Task: estimate the r2SCAN+rVV10 result for a surface Al atom (bonded to 3 O, and to C of the adsorbate; 0.5 Å above the adsorbate-free surface's top heavy atom) beside reacted ZnEt2 (split into C2H5Zn (on O) and C2H5 (on Al)) on bare (0001) surface of α-Al2O3 (θ = 0.73 nm⁻²) (remark: other products may be lower).
Answer: shortest bond length Al-O 1.74 Å, longest bond length Al-O 1.83 Å and bond length Al-C (to the adsorbate) 1.97 Å